Simulation summary

Task: estimate the DFT (r2SCAN) result for CaLa3Y3 [P-1].
Answer: elastic constant (C11) 52.3 GPa, elastic constant (C12) 16.0 GPa, elastic constant (C13) 17.5 GPa, elastic constant (C22) 47.0 GPa, elastic constant (C23) 17.6 GPa and elastic constant (C33) 50.5 GPa

Q: What does DFT (r2SCAN) give for Sr3RhO6 [R-3]?
A: The elastic constant (C11) is 159 GPa, the elastic constant (C12) is 69.9 GPa, the elastic constant (C13) is 76.3 GPa, the elastic constant (C33) is 122 GPa, the elastic constant (C44) is 27.9 GPa and the elastic constant (C14) is -0.6 GPa.

Q: What does DFT (r2SCAN) give for Ba7Pt(BO3)6 [R-3]?
A: The elastic constant (C11) is 102 GPa, the elastic constant (C12) is 39.4 GPa, the elastic constant (C13) is 62.6 GPa, the elastic constant (C33) is 140 GPa, the elastic constant (C44) is 33.7 GPa and the elastic constant (C14) is -0.1 GPa.

Q: What does r²SCAN+rVV10 give for PtIn2Bi2Se2 [C2/m]?
A: The elastic constant (C44) is 20.8 GPa, the elastic constant (C55) is 29.7 GPa, the elastic constant (C66) is 14.7 GPa, the elastic constant (C15) is 18.4 GPa, the elastic constant (C25) is -2.5 GPa and the elastic constant (C35) is 15.8 GPa.

Task: estimate the r²SCAN+U result for MgNiPdO4 [Imma].
Answer: elastic constant (C11) 234 GPa, elastic constant (C12) 99.1 GPa, elastic constant (C13) 138 GPa, elastic constant (C22) 299 GPa, elastic constant (C23) 140 GPa and elastic constant (C33) 214 GPa

Q: What does r²SCAN+rVV10 give for BiInTeS2 [P21/m]?
A: The elastic constant (C44) is 23.5 GPa, the elastic constant (C55) is 21.4 GPa, the elastic constant (C66) is 10.5 GPa, the elastic constant (C15) is -18.0 GPa, the elastic constant (C25) is -6.8 GPa and the elastic constant (C35) is -4.7 GPa.

Q: What does r²SCAN+U give for Zn2Cr3O8 [P-1]?
A: The elastic constant (C11) is 310 GPa, the elastic constant (C12) is 120 GPa, the elastic constant (C13) is 99.7 GPa, the elastic constant (C22) is 335 GPa, the elastic constant (C23) is 100 GPa and the elastic constant (C33) is 217 GPa.

Q: What does DFT (r2SCAN) give for Nb2O(PO4)2 [Cmce]?
A: The elastic constant (C44) is 66.4 GPa, the elastic constant (C55) is 67.8 GPa and the elastic constant (C66) is 37.3 GPa.

Task: estimate the DFT (r2SCAN) result for ZrRu2IrB [P4/mmm].
Answer: elastic constant (C11) 533 GPa, elastic constant (C12) 119 GPa, elastic constant (C13) 124 GPa, elastic constant (C33) 580 GPa, elastic constant (C44) 136 GPa and elastic constant (C66) 138 GPa

Q: What does r²SCAN+rVV10 give for ordered Hg0.5Cd0.5S [Pna21]?
A: The elastic constant (C44) is 12.4 GPa, the elastic constant (C55) is 12.2 GPa and the elastic constant (C66) is 13.6 GPa.

Q: What does r²SCAN+U give for Ag3NiF6 [P21/c]?
A: The elastic constant (C11) is 95.9 GPa, the elastic constant (C12) is 79.6 GPa, the elastic constant (C13) is 64.7 GPa, the elastic constant (C22) is 111 GPa, the elastic constant (C23) is 62.0 GPa and the elastic constant (C33) is 90.7 GPa.

Q: What does DFT (r2SCAN) give for Ti2PdSi2 [P4/mbm]?
A: The elastic constant (C11) is 302 GPa, the elastic constant (C12) is 107 GPa, the elastic constant (C13) is 117 GPa, the elastic constant (C33) is 231 GPa, the elastic constant (C44) is 126 GPa and the elastic constant (C66) is 111 GPa.

Q: What does r²SCAN+rVV10 give for AuSb2F12 [P-1]?
A: The elastic constant (C11) is 28.5 GPa, the elastic constant (C12) is 11.4 GPa, the elastic constant (C13) is 16.2 GPa, the elastic constant (C22) is 44.9 GPa, the elastic constant (C23) is 17.3 GPa and the elastic constant (C33) is 41.1 GPa.

Q: What does DFT (r2SCAN) give for SrIrSi2 [Cmcm]?
A: The elastic constant (C44) is 54.8 GPa, the elastic constant (C55) is 37.8 GPa and the elastic constant (C66) is 37.3 GPa.

Q: What does DFT (r2SCAN) give for yttrium oxycarbonate (Y2O2(CO3)) [Ama2]?
A: The elastic constant (C11) is 285 GPa, the elastic constant (C12) is 93.6 GPa, the elastic constant (C13) is 103 GPa, the elastic constant (C22) is 183 GPa, the elastic constant (C23) is 109 GPa and the elastic constant (C33) is 184 GPa.

Task: estimate the DFT (r2SCAN) result for Zr2TiIn3 [Cmmm].
Answer: elastic constant (C44) 82.0 GPa, elastic constant (C55) 82.2 GPa and elastic constant (C66) 60.5 GPa

Q: What does r²SCAN+rVV10 give for La6Ir2Te3Se [C2/m]?
A: The elastic constant (C44) is 35.0 GPa, the elastic constant (C55) is 30.0 GPa, the elastic constant (C66) is 23.6 GPa, the elastic constant (C15) is 5.4 GPa, the elastic constant (C25) is -2.9 GPa and the elastic constant (C35) is -0.4 GPa.

Task: estimate the DFT (r2SCAN) result for RhPdGaAl [P4mm].
Answer: elastic constant (C11) 298 GPa, elastic constant (C12) 106 GPa, elastic constant (C13) 169 GPa, elastic constant (C33) 198 GPa, elastic constant (C44) 77.5 GPa and elastic constant (C66) 73.9 GPa

Task: estimate the DFT (r2SCAN) result for HfZr2N [Cmc21].
Answer: elastic constant (C44) 62.3 GPa, elastic constant (C55) 94.2 GPa and elastic constant (C66) 65.0 GPa

Q: What does DFT (r2SCAN) give for LaCo2In5 [Immm]?
A: The elastic constant (C44) is 28.2 GPa, the elastic constant (C55) is 36.8 GPa and the elastic constant (C66) is 51.5 GPa.

Task: estimate the DFT (r2SCAN) result for AgCuPO4 [I-4].
Answer: elastic constant (C16) -0.6 GPa

Q: What does DFT (r2SCAN) give for RhIr2 [I4/mmm]?
A: The elastic constant (C11) is 659 GPa, the elastic constant (C12) is 153 GPa, the elastic constant (C13) is 229 GPa, the elastic constant (C33) is 565 GPa, the elastic constant (C44) is 245 GPa and the elastic constant (C66) is 172 GPa.

Q: What does DFT (r2SCAN) give for HfTiSi [P4/nmm]?
A: The elastic constant (C11) is 192 GPa, the elastic constant (C12) is 139 GPa, the elastic constant (C13) is 79.5 GPa, the elastic constant (C33) is 320 GPa, the elastic constant (C44) is 98.1 GPa and the elastic constant (C66) is 137 GPa.

Q: What does DFT (r2SCAN) give for CrMnCoSi [F-43m]?
A: The elastic constant (C11) is 252 GPa, the elastic constant (C12) is 121 GPa and the elastic constant (C44) is 144 GPa.